A full inhibitor layer of chlorotrimethylsilane (bound by SiMe3Cl → SiC3H8Cl* + ½ H2) on bare Ru(0001) slab (1.57 nm² cell, 1.9 molecules per nm²) was studied in r2SCAN+rVV10 (remark: a denser layer of further products may form; a molecule has in effect broken; another form might fill its gaps; other bonds change too), where its largest gap diameter with the least tightly bound molecule missing equals 6.0 Å. the gas-phase dissociation i-C3F7OCH3 → i-C3F7 + OCH3 (parent molecule: heptafluoroisopropyl methyl ether) was studied in ωB97M-V//ωB97X-D3(BJ) (remark: not checked against measurements), where its BDE at 0 K equals 3.89 eV. The band of the rock of CH3 bonded to C (the 2nd highest in wavenumber of 3 such; 2 modes per cell) at the reacting site after the step O-H* + Hf(NEtMe)4 → O-Hf(NEtMe)3* + HNEtMe on α-cristobalite SiO2(101) with 4.9 single silanols per nm² (1.6 nm² cell) was studied in rev-vdW-DF2 (remark: not checked against measurements; the product may have lower forms), where its infrared intensity per cell for polarization perpendicular to the surface equals 6.3 km/mol. Within PBEsol (partly with r2SCAN force constants) + T-matrix and Boltzmann transport, the point defect Fe_Zn in rhombohedral IGZO (R3m, rhombohedral) (ordered model, charge +2, 4 unpaired electrons, no free-carrier scattering, 1e20 defects/cm³, averaged over directions) (remark: the same calculation in r2SCAN missed its lab check on dopants that give free carriers; the defect's scattering is probably a little low; leaves out scattering by the defect's spin or reorientation; the real, disordered material conducts heat much less well) is found to have a κL (300 K, defect IFC perturbation only) of 19.0 W m⁻¹ K⁻¹. the reaction TaI5* + SiCl3* → TaI4* + SiCl3I* on Si-terminated TaSi2(10-12) was studied in harmonic transition-state theory on RPBE//rev-vdW-DF2 (remark: the barrier may be far too high, as the path may not begin at the reactant's lowest pose; only an estimate, as no saddle converged; further bonds break past the saddle), where its log10(kf/s⁻¹) at 200 °C, per site at unit coverages equals 0.3, its log10(kf/s⁻¹) at 300 °C, per site at unit coverages equals 2.4, its log10(kf/s⁻¹) at 400 °C, per site at unit coverages equals 3.9 and its 300 °C reverse rate constant per site at unit coverages, log10(k/s⁻¹) equals -0.8. The initial uptake of dicarbonyl(methylcyclopentadienyl)(nitrosyl)molybdenum after the inhibitor bis(dimethylamino)dimethylsilane (100 Pa; a full layer wherever it stays) on bare W(110) versus amorphous Si3N4 with 4.3 NH2 and 4.3 NH per nm² (precursor at 10 Pa) was studied in transition-state theory on optB88-vdW//r2SCAN+rVV10 (no better than guessing on published processes) (remark: r2SCAN+rVV10 missed its lab check on sticking probabilities; first steps on ideal surfaces, not a film's selectivity; one patch of a glass that a learned potential made; the slab has a lower form; this approach missed its lab check on selectivity; uptake on W(110) is rough), where its log10 of the uptake rate ratio of W(110) to Si3N4 at 150 °C equals 8.0, its log10 of the uptake rate ratio of W(110) to Si3N4 at 250 °C equals 5.8 and its log10 of the uptake rate ratio of W(110) to Si3N4 at 350 °C equals 4.3. Cu3Au-type PdCu3 (r2SCAN structure) was studied in PBEsol, where its ρ₀λ figure of merit in the constant-mean-free-path approximation equals 8.13 ×10⁻¹⁶ Ω m². Tricarbonyl(2,3-dimethylbutadiene)ruthenium adsorbed on a full inhibitor layer of trimethoxy(propyl)silane (bound by Si(nPr)(OMe)3 → SiC5H13O2* + CH3O*; 1.7 per nm²), less one molecule per cell, on bare TiN(100) (1.78 nm² cell) was studied in rev-vdW-DF2//r2SCAN+rVV10 (remark: not checked against measurements), where its ΔE_ads for the molecularly adsorbed state (negative = stable) equals -1.17 eV.